Computed values

At the DFT-PBEsol level, YRhPdZn (F-43m) shows a DOS within ~0.2 eV of E$_F$ of 0.520 states/eV per atom and a Fermi velocity averaged over the Fermi surface of 4.262 10⁵ m/s.
At the DFT-r2SCAN level, the (010) MnNi$_3$Ga surface (C2/c) (film thickness 12.9 Å) shows a DOS within ~0.2 eV of E$_F$ of 0.626 states/eV per atom, a DOS spin polarization near E$_F$ of -28.61 % and a largest atomic spin magnetic moment of 3.609 μB.
According to rVV10, an isolated sheet of Sn$_2$Te$_2$Se (R-3m) (layer number N = 1) (remark: doubtful: the k-mesh, or the interpolation on it, may be too coarse) has a DOS within ~0.2 eV of E$_F$ of 0.586 states/eV per atom.
At the DFT-PBEsol level, Zr$_4$CoNi (I422) shows a DOS within ~0.2 eV of E$_F$ of 1.166 states/eV per atom.
According to DFT (LDA), a (100) film of YTe2 (about 11 Å thick, with S for the outermost Te) (remark: doubtful) has a DOS within ~0.2 eV of E$_F$ of 0.340 states/eV per atom.
At the r2SCAN+rVV10 level, the (0001) surface of TaNi3 (P63/mmc) (8.5 Å film) shows a DOS within ~0.2 eV of E$_F$ of 0.638 states/eV per atom.
At the r2SCAN+SOC level, the (001) Hf$_2$Zn$_3$ surface (Cmcm) (film thickness 8.4 Å) shows a DOS within ~0.2 eV of E$_F$ of 0.992 states/eV per atom.
At the DFT-PBEsol level, the (110) Pt$_5$Al surface (C2/m) (film thickness 10.9 Å) shows a DOS within ~0.2 eV of E$_F$ of 0.992 states/eV per atom.
At the DFT-PBEsol level, the (11-20) ScSnO$_2$ surface (R-3m) (film thickness 8.0 Å) shows a DOS within ~0.2 eV of E$_F$ of 0.063 states/eV per atom.
At the DFT-PBEsol level, the (101) Zr$_4$IrPt surface (P4/mcc) (film thickness 6.3 Å) shows a DOS within ~0.2 eV of E$_F$ of 1.197 states/eV per atom.
At the r2SCAN+SOC level, the (100) Ti$_2$NbZn surface (I4/mmm) (film thickness 7.9 Å) shows a DOS within ~0.2 eV of E$_F$ of 1.261 states/eV per atom.
According to HISS, the (100) Fe$_8$Al$_2$Si surface (C2/m) (film thickness 15.0 Å) has a DOS within ~0.2 eV of E$_F$ of 0.248 states/eV per atom, a DOS spin polarization near E$_F$ of 5.02 % and a largest atomic spin magnetic moment of 3.232 μB.
According to DFT-r2SCAN, ZrTiAs$_2$ (P6$_3$mc) has a DOS within ~0.2 eV of E$_F$ of 0.398 states/eV per atom.
At the DFT-PBEsol level, AgCu$_6$ (Immm) shows a DOS within ~0.2 eV of E$_F$ of 0.278 states/eV per atom.
At the vdW-DF2 level, CeAgSi$_2$ (Cmcm) shows a DOS within ~0.2 eV of E$_F$ of 1.445 states/eV per atom, a DOS spin polarization near E$_F$ of 45.25 % and a largest atomic spin magnetic moment of 0.437 μB.
According to r2SCAN+D4, La$_4$Ag$_2$O (I4/mmm) has a DOS within ~0.2 eV of E$_F$ of 0.815 states/eV per atom.
According to DFT-r2SCAN, the (0001) surface of MnFe4 (R-3m) (12.1 Å film) has a DOS within ~0.2 eV of E$_F$ of 0.870 states/eV per atom, a DOS spin polarization near E$_F$ of -74.35 % and a largest atomic spin magnetic moment of 3.428 μB.
According to DFT-HSE06, the (100) HfNi$_2$Si$_2$ surface (P4/nmm) (film thickness 5.5 Å) has a DOS within ~0.2 eV of E$_F$ of 0.420 states/eV per atom.
At the DFT-HSE06 level, the (010) Ir$_2$NiCu$_2$Al$_5$ surface (Amm2) (film thickness 4.2 Å) shows a DOS within ~0.2 eV of E$_F$ of 0.350 states/eV per atom.
According to DFT-r2SCAN, the (101) Mg$_2$La$_3$Ag surface (P4/mmm) (film thickness 11.0 Å) has a DOS within ~0.2 eV of E$_F$ of 0.991 states/eV per atom.
At the DFT-HSE06 level, the (100) surface of CaYZn4 (Immm) (8.8 Å film) shows a DOS within ~0.2 eV of E$_F$ of 0.689 states/eV per atom.
At the DFT-HSE06 level, a slab model of the (110) surface of Ti$_4$FeNi (t ≈ 8 Å, outermost Fe atoms replaced with Co) shows a DOS within ~0.2 eV of E$_F$ of 0.773 states/eV per atom.
At the HSE12 level, Zr2PdAl2 (P4/mbm) shows a DOS within ~0.2 eV of E$_F$ of 0.232 states/eV per atom.
At the DFT (LDA) level, the (001) MgCd$_4$O$_5$ surface (I4/mmm) (film thickness 11.5 Å) shows a DOS within ~0.2 eV of E$_F$ of 0.216 states/eV per atom.